Simulation summary

We ran r2SCAN on Mn3Fe3Co2 [P21/m] (2 + 2 superlattice) and found that its volume per atom is 10 Å³/atom.
We ran r2SCAN on BeHgSiGeAs4 [P2] (2/2 SL) and found that its E_form is -0.1 eV per atom.
When MnIrPt2 [P4/mmm] is calculated with PET-OMat-S (machine-learned potential) (remark: not the ground state), the E_form is -0.2 eV per atom.
We ran r2SCAN+SOC on HfZrCu2Ga2 [P-6m2] (2/2 SL) and found that its E_form is -0.5 eV per atom.
When ordered Pt3Al0.5Ga0.5 [Fm-3m] (1/1 SL) is calculated with LDA, the density of states within about 0.4 eV of the Fermi energy is 0.606 states/eV per atom.
We ran PBEsol on LaYMnRh2 [Pmmn] (2/2 SL) and found that its density of states within about 0.4 eV of the Fermi energy is 0.837 states/eV per atom, its spin polarisation of the electronic states near the Fermi level is -25.16 % and its largest atomic spin magnetic moment is 3.420 μ_B.
When Sc3Ru2Co [Cmmm] is calculated with HISS, the density of states within about 0.4 eV of the Fermi energy is 0.423 states/eV per atom.
When TaWCo8Cu2 [P-4m2] (1 + 1 superlattice) is calculated with PBEsol+DMFT, the largest persistent d-electron local moment in the paramagnet is 0.330 μ_B, the largest instantaneous d-shell magnetic moment is 1.465 μ_B and the quasiparticle mass enhancement 1/Z is 1.545.